Computed values

[DFT (r2SCAN)] Ga6Ru5Sc in Immm, #71: electrons per atom (filled shells, Ga 4p) = 2.0, band centre from the Fermi level (filled shells, Ga 4p) = -4.04 eV
[DFT (r2SCAN)] Ni4Ca2Ge3P in P-4m2, #115: electrons per atom (filled shells, P 3p) = 3.9, band centre from the Fermi level (filled shells, P 3p) = -4.34 eV
[DFT (r2SCAN)] IrRh2W in Amm2, #38: electrons per atom (filled shells, W 5d) = 4.8, band centre from the Fermi level (filled shells, W 5d) = -3.74 eV, electrons per atom (filled shells, Rh 4d) = 8.2, band centre from the Fermi level (filled shells, Rh 4d) = -3.56 eV, electrons per atom (filled shells, Ir 5d) = 7.8, band centre from the Fermi level (filled shells, Ir 5d) = -3.99 eV
[r²SCAN+rVV10] ferroelectric N2H8SO4: electrons per atom (filled shells, N 2p) = 4.2, band centre from the valence band top (filled shells, N 2p) = -6.72 eV, electrons per atom (filled shells, H 1s) = 0.5, band centre from the valence band top (filled shells, H 1s) = -6.94 eV, electrons per atom (filled shells, S 3p) = 1.2, band centre from the valence band top (filled shells, S 3p) = -5.49 eV
[r²SCAN+U] FeBiO3 in C2/m, #12: electrons per atom (filled shells, Bi 6s) = 1.8, band centre from the valence band top (filled shells, Bi 6s) = -8.43 eV, electrons per atom (filled shells, Bi 6p) = 1.3, band centre from the valence band top (filled shells, Bi 6p) = -3.62 eV, electrons per atom (filled shells, Fe 3d) = 5.7, band centre from the valence band top (filled shells, Fe 3d) = -5.58 eV
[DFT (r2SCAN)] CaGa3(BO3)4 in R32: electrons per atom (filled shells, O 2p) = 4.9, band centre from the Fermi level (filled shells, O 2p) = -2.79 eV
[DFT (r2SCAN)] Pt8La2Sb in Amm2, #38: electrons per atom (filled shells, La 5d) = 2.0, band centre from the Fermi level (filled shells, La 5d) = -3.26 eV, electrons per atom (filled shells, La 4f) = 0.2, band centre from the Fermi level (filled shells, La 4f) = -2.27 eV, electrons per atom (filled shells, Pt 5d) = 9.0, band centre from the Fermi level (filled shells, Pt 5d) = -3.35 eV
[DFT (r2SCAN)] Sr2La2MgRu3O12 in P21/c: electrons per atom (filled shells, La 5d) = 1.2, band centre from the Fermi level (filled shells, La 5d) = -3.95 eV, electrons per atom (filled shells, La 4f) = 0.2, band centre from the Fermi level (filled shells, La 4f) = -2.97 eV, electrons per atom (filled shells, Ru 4d) = 5.9, band centre from the Fermi level (filled shells, Ru 4d) = -4.05 eV
[DFT (r2SCAN)] ZrSrGe2O7 in C2, #5: electrons per atom (filled shells, O 2p) = 5.0, band centre from the valence band top (filled shells, O 2p) = -1.93 eV
[DFT (r2SCAN)] NbSc3 in I4/mmm, #139: electrons per atom (filled shells, Sc 3d) = 1.8, band centre from the Fermi level (filled shells, Sc 3d) = -1.19 eV, electrons per atom (filled shells, Nb 4d) = 4.7, band centre from the Fermi level (filled shells, Nb 4d) = -1.09 eV
[DFT (r2SCAN)] ZnRhYGe2 in I-4m2, #119: electrons per atom (filled shells, Ge 4s) = 1.4, band centre from the Fermi level (filled shells, Ge 4s) = -9.44 eV, electrons per atom (filled shells, Ge 4p) = 3.2, band centre from the Fermi level (filled shells, Ge 4p) = -3.55 eV
[r²SCAN+U] Sr2LaWO6 in P-1: electrons per atom (filled shells, La 5d) = 1.3, band centre from the valence band top (filled shells, La 5d) = -4.63 eV, electrons per atom (filled shells, La 4f) = 0.3, band centre from the valence band top (filled shells, La 4f) = -3.58 eV, electrons per atom (filled shells, W 5d) = 3.2, band centre from the valence band top (filled shells, W 5d) = -5.30 eV